Calculated properties

Formula  Space group  Theory  Calculated E$_g$ (direct) [eV]
Ni$_2$CdRb$_3$F$_9$  P$\bar{3}$m1, no. 164  HSE06  6.04